Crystal  Symmetry  System  Method  Remark  Result
gaseous Se2  -  name: diselenium  binary-encounter-Bethe (BEB) theory on G0W0 levels//ωB97X-D3(BJ)  this method missed its lab check  maximum total electron-impact ionization cross section 8.97 Å²
O_i in the interfacial region of SiO2 on Si(110)  -  1.7 Å into the Si from interface 1, bonded to 2 Si at charge 0 and to 2 Si at charge -2, E_F at the Si VBM, vs. O2 molecules  HSE  one site in one model; the defect moves or rebonds away from this site; not checked against measurements  E_f (q = 0) -3.22 eV
initially clean Al(100) after adsorption of 9.4 N atoms per nm²  -  1.27 nm² surface cell  r2SCAN+rVV10  a rebuilt layer, which a real surface needn't reach; from a provisional projection  average ICOHP of the N-Al bonds for added N coordinated to 3 Al -6.67 eV; ICOBI bond index of the N–Al bonds, averaged over added N with Al coordination number 3 0.82
adsorbate-free Y2O3(111) in the bixbyite structure  -  C atom (in CH3O; bonded to 3 H and O) of reacted MeOH (split into CH3O (on Y) and H (on O)), coverage 0.52 × 10¹⁴ cm⁻²  HSE06 ΔSCF on r2SCAN+rVV10 geometries  not checked against measurements; other products may be lower  C 1s binding energy shift relative to C bonded to 3 H and O in gas-phase methanol -1.20 eV
GaN(10-10) with NH2 singly capping each uppermost Ga and H singly capping each uppermost N, at an adsorbed HF loading of 6.1 per nm²  -  0.99 nm² surface cell  r2SCAN+rVV10  -  vacuum-level shift ΔE_vac from the unmodified surface, with the slab-interior potential as reference 0.26 eV
O-modified TiN(100) (16.8 O nm⁻² added to the bare surface)  -  recoil ejection of O from the surface, T = 0 K, cell area A = 0.71 nm², E_recoil = 10.56 eV, outward and ⊥ surface, O bound to 2 substrate Ti atoms, height −3.24 Å relative to the topmost atom, single trajectory  r2SCAN molecular dynamics  -  pull-back force on O at 4.87 fs 4.43 eV/Å; pull-back force on O at 10.35 fs 5.61 eV/Å; pull-back force on O at 15.91 fs 4.18 eV/Å; pull-back force on O at 24.33 fs 2.34 eV/Å; pull-back force on O at 34.95 fs 1.14 eV/Å; pull-back force on O at 47.65 fs 0.50 eV/Å
Mn_4/m-HfO2(-111) with 2.3 terminal OH/nm² and 2.3 bridging OH/nm²  -  -  r2SCAN+rVV10  this method missed its lab check; reactions weren't searched for, so a lower one may exist  energy difference E(surface bonds broken) − E(lowest intact form) -1.29 eV
rutile TiO2  P4_2/mnm, tetragonal  cobalt dopant on a titanium site, charge -1, spin 2, about D2h symmetry, nucleus: Ti with 6 O at 1.94 to 1.99 Å, 3.55 Å from the atom with the most spin, mean of 4 alike  DD-PBE0 on HSE06 geometries  not checked against measurements; the ground state is unsure  nuclear quadrupole coupling constant C_Q of ⁴⁷Ti -18.8 MHz
grain-boundary diffusion of O along the (11-23)[1-100] symmetric tilt boundary of hcp Ru  -  -  r²SCAN  this method missed its lab check  ΔE_sub of O relative to the most stable O state there 0.19 eV; energy of O in the interstitial position above its ground-state configuration there 0.00 eV
bare β-Ga2O3(010)  -  Cl atom (bonded to Ga of the surface) of reacted SiH2Cl2 (split into SiH2 (on O) and 2 × Cl (on Ga)), coverage 0.73 per nm²  HSE06 ΔSCF on r2SCAN+rVV10 geometries  its lab check passed, but had no case like this; the surface is metastable, as it has a lower form; other products may be lower  Cl 2p3/2 binding energy (referenced to the vacuum level of the adsorbate-free surface, calibrated to one measured line) 204.47 eV
near-interfacial oxygen vacancy in the HfO2/Si(001) system  -  2.7 Å into the amorphous HfO2 from interface 1, the upper (001) face of Si against HfO2, total charge 0, reaction: the O vacancy + H2 → 2 H on its cations  HISS  one path at one site in one model; the H2 is bound to the site; not checked against measurements  final-state energy relative to the isolated neutral site and gas-phase H2 -1.56 eV
amorphous In-Ga-Zn oxide (In:Ga:Zn = 1:2:1)  -  Zn atom (bonded to 4 O; 3.28 Å from the defect) at interstitial H (charge -1; as H on metal; nearest metals Ga at 1.6 Å, Ga at 2.7 Å, Zn at 2.7 Å, Zn at 3.0 Å and Zn at 3.3 Å)  HSE06 on r2SCAN geometries  such values missed their lab check; a learned potential made the glass; usually not the lowest form at this charge  ⁶⁷Zn quadrupole coupling constant (C_Q) 41.3 MHz
(2×2) phase of fcc-site O on Ir(111) at 1/4 ML coverage  -  surface O atom (bonded to 3 Ir, and to Si of the adsorbate; 0.3 Å above the adsorbate-free surface's top heavy atom) beside intact adsorbed SiBr4, coverage 0.98 × 10¹⁴ cm⁻²  r2SCAN on r2SCAN+rVV10 geometries  at best metastable, as a reacted form is lower  net Bader charge of the oxygen atom in the ground state -1.20 e; QTAIM charge of O in the presence of the core hole, including the hole's charge -0.85 e
amorphous indium-gallium oxide (3:1 In:Ga)  -  O atom (bonded to 4 In at 2.14 to 2.15 Å), non-defective cell, melt-quench realization 6  r²SCAN  such values missed their lab check; a learned potential made the glass  ¹⁷O quadrupolar coupling constant C_Q -2.01 MHz; asymmetry parameter of the nuclear quadrupole interaction 0.80
free sheet of graphene  -  one impact of a neutral 50 eV Ar atom, incident along the normal, on a line that passes 1.10 Å from C at the top and 1.11 Å from C at the top, slab at 0 K, depths below the host's highest atom, negative above it  r2SCAN molecular dynamics  one trajectory, not a mean  kinetic energy of the projectile at t = 0.8 fs 50.02 eV; kinetic energy of the projectile at t = 5 fs 49.61 eV; kinetic energy of the projectile at t = 9.2 fs 46.55 eV; kinetic energy of the projectile at t = 13.5 fs 35.38 eV; kinetic energy of the projectile at t = 16.3 fs 25.38 eV; kinetic energy of the projectile at t = 19.4 fs 15.99 eV
O vacancy plus S close to the interface between amorphous Al2O3 and β-phase Ga2O3(-201)  -  d_int = 1.1 Å (in a-Al2O3, from interface #1)  HSE  one site in one model  total spin magnetisation in charge state 0 0.00 Bohr magnetons; closest-neighbor bond length of the S atom, to Al, charge state 0 2.160 Å; atomic charge of S in the intrinsic atomic orbital basis, charge state 0 -0.38 e
amorphous indium-gallium oxide (2:1 In:Ga)  -  O atom (bonded to 2 In and 1 Ga; 3.26 Å from the defect) at an O vacancy (charge 0; the missing O was bonded to 2 In and 2 Ga; nearest metals Ga at 1.6 Å, Ga at 1.7 Å, In at 2.6 Å, In at 2.8 Å and Ga at 3.4 Å)  r²SCAN  such values missed their lab check; a learned potential made the glass; includes a lasting rearrangement of the glass  ¹⁷O quadrupolar coupling constant C_Q 5.96 MHz; asymmetry parameter of the nuclear quadrupole interaction 0.55
partially I-substituted Si(110):H (one H per top Si atom, 0.8 H nm⁻² exchanged for I)  -  reaction H(surface) + 1/2 I2(g) → I(surface) + 1/2 H2(g), 1.25 nm² surface cell  r2SCAN+rVV10  this method missed its lab check on metals  mean energy change of the reaction on going from zero to this coverage -0.93 eV
diamond-cubic Ge  Fd-3m  As on Ge's site next to a vacancy of Ge, net spin 1 μB at charge -2 and 0 μB at charge -3  DD-r2SCAN  less sure for a partly filled level; depends on the cell's size; such values missed their lab check  PL band width W(0 K) for hole capture by the -3 state 0.05 eV
the aqueous cleavage of the Si-C bond of Si(OH)2F-CH3 (a cluster model of a low-k organosilicate) by HF with H3O⁺  -  3 further explicit waters, etchant at 1 mol/L, its parts already together, associative path  ωB97M-V/SMD//B3LYP-D4  this method missed its lab check  gas-phase electronic component of the free-energy barrier at 25 °C 54.0 kJ mol⁻¹; continuum solvation term of the activation Gibbs energy ΔG‡ at 25 °C 27.8 kJ mol⁻¹; zero-point energy contribution to the Gibbs free energy of activation at 25 °C 12.1 kJ mol⁻¹; thermal correction to ΔH‡ at 25 °C (ZPE not included) -2.3 kJ mol⁻¹; −TΔS contribution to ΔG‡ at 25 °C 58.5 kJ mol⁻¹
amorphous indium gallium zinc oxide with an atomic ratio of In:Ga:Zn = 3:2:1  -  Ga atom (bonded to 5 O at 1.87 to 2.11 Å), non-defective cell, melt-quench realization 7  HSE06 on r2SCAN geometries  such values missed their lab check; a learned potential made the glass  ⁷¹Ga quadrupole coupling C_Q (eQV_zz/h) -11.0 MHz
reactant adduct in the vapor-phase protolysis step TiH2F2 + H2 → TiH3F + HF  -  S = 0  ωB97X-D3(BJ)  -  entropy with respect to the infinitely separated reactants (298 K, 1 bar) -65.3 J/(mol K); total Hirshfeld charge of the reactant 1 fragment -0.06 e
interstitial H in amorphous In-Mg-Zn oxide (In:Mg:Zn = 3:1:2)  -  -  HISS  a learned potential made the glass; not checked against measurements; some of its traps are shallow in r2SCAN, and may ionise in a larger cell  transition energy E(+1/-1), standard deviation over sites 0.29 eV; standard deviation among sites of the charge-state transition level (+1/-1), after any energetically downhill hop in either charge state 0.30 eV
a Si vacancy near the interface of HfO2/SiO2 on Si(110)  -  2.8 Å into the Si from interface 1, the upper (110) face of Si against SiO2, at a site bonded to 4 Si  r²SCAN  one site in one model; one charge is only metastable; the same calculation in HSE06 missed its lab check  0/-1 trap level above the silicon valence band edge 1.11 eV; 0/-2 trap level above the silicon valence band edge 1.03 eV; -1/-2 trap level above the silicon valence band edge 0.95 eV